Simulation summary

Compound	Symmetry	System	Functional	Remark	Result
Sc2OsCu	P4/mmm	-	GGA-PBEsol	without LO-TO splitting	top zone-centre optical mode 316 1/cm
Cs2WBr4I2	I4/mmm	-	GGA-PBEsol	doubtful: a missing or small moment may come from starting with too little spin, or none	average DOS within approximately ±0.2 eV of the Fermi level 1.166 states/eV per atom
Sr2PdPtAu2Al4	Amm2	constrained to the Ca2PdPtAu2Al4 lattice	HSE	-	average DOS within approximately ±0.2 eV of the Fermi level 0.419 states/eV per atom
Zn2CrS4	Aem2	-	PBEsol+DMFT	-	largest screened d-shell local moment in the paramagnetic phase 2.059 μB; max. d-shell μ_inst 2.601 μB
Y2Pt5Si2	P4/mmm	-	HSE	-	single-crystal elastic constant C44 94.21 GPa; isotropic Poisson ratio (VRH) 0.330; longitudinal sound speed in the polycrystalline material 4.386 km/s; transverse wave speed c_T in a polycrystalline solid 2.208 km/s; Debye temperature (elastic) 286.5 K
ordered Ga0.625Al0.375P0.75As0.25	Cm	-	PET-OMat-S (machine-learned potential)	-	G_H 45.87 GPa; VRH-averaged elastic modulus E 114.0 GPa; isotropic Poisson ratio (VRH) 0.243; estimated Vickers hardness (empirical correlation) 6.927 GPa; longitudinal sound speed in the polycrystalline material 6.049 km/s; transverse wave speed c_T in a polycrystalline solid 3.526 km/s
Pd5ZnBi	P4/mmm	-	PET-MAD-S 1.6 (machine-learned potential)	-	formation enthalpy -0.30 eV/atom
TiNbNiAl5	P2	-	PET-OMat-S (machine-learned potential)	-	incompressibility 120 GPa
Ag2PdSn	P3m1	-	LDA	-	formation enthalpy -0.01 eV/atom
Hf2MnAu9	P4/mmm	-	optPBE-vdW	-	average volume per atom 18.6 A^3/atom
Zn4NiAuGa2	P4/mmm	-	LDA	doubtful: it includes the strain energy of another functional's geometry	formation enthalpy -0.05 eV/atom
Zr2SiC	P63/mmc	under biaxial strain of +1% in the (0001) plane	GGA-PBEsol	-	average volume per atom 16.0 A^3/atom